Crystal; Space group; Method; Atomic volume [Å³ per atom]
HgCdSBr; Cmmm; B3LYP; 31.2
(NH4)6Sb4(SO4)3F12; P3; PBEsol; 10.5